Computed values

[rev-vdW-DF2] antiparallel bilayer of MoS2 in AbA CbC stacking, stacking order: bottom → top, anions: uppercase (remark: not checked against measurements): calculated band gap = 1.33 eV